Simulation summary

B6C (space group Cmcm); DFT-r2SCAN; net magnetization: 0.0 μB per atom
As2HgMoSe2 (space group P3m1); r²SCAN+rVV10; net magnetization: 0.0 μB per atom
AgBe4Cu5 (space group P4/m); DFT-r2SCAN; net magnetization: 0.0 μB per atom
KVMoO6 (space group Cm); r²SCAN+rVV10; net magnetization: 0.0 μB per atom
potassium lutetium double molybdate (space group Pbcn); DFT-r2SCAN; net magnetization: 0.0 μB per atom
CIn2Nb2S2 (space group R-3m); vdW-DF3-opt2; net magnetization: 0.0 μB per atom
CdCs2GeTe4 (space group C2/c); r²SCAN+rVV10; net magnetization: 0.0 μB per atom
CdSb2Si (space group I-42d); DFT-HSE06; net magnetization: 0.0 μB per atom
astatine monobromide (space group Pnma); HSE06+D3; net magnetization: 0.0 μB per atom
KNaSnSi3As6 (space group C2/c); DFT-r2SCAN; net magnetization: 0.0 μB per atom
Ba4O12TeZr3 (space group Im-3m); DFT-r2SCAN; net magnetization: 0.0 μB per atom
Gd5Y3O12 (space group I212121); DFT-r2SCAN (remark: the magnetic order is undecided); net magnetization: 0.3 μB per atom
In2PdTe4Zn (space group I-42m); DFT-r2SCAN; net magnetization: 0.0 μB per atom
CaO5Ti2 (space group Cmcm); DFT-r2SCAN; net magnetization: 0.0 μB per atom
O7W4 (space group Fd-3m); r²SCAN+U (remark: the magnetic order is undecided); net magnetization: 0.0 μB per atom
InPd2Sn (space group Fm-3m); DFT-r2SCAN; net magnetization: 0.0 μB per atom